Computed values

[MS-B86bl] SnSiGe2 (space group Pmn21) (remark: doubtful: it includes the strain energy of another functional's geometry): enthalpy of mixing ΔH_mix from the Pmna end members SnGe and SiGe = 53.63 meV/atom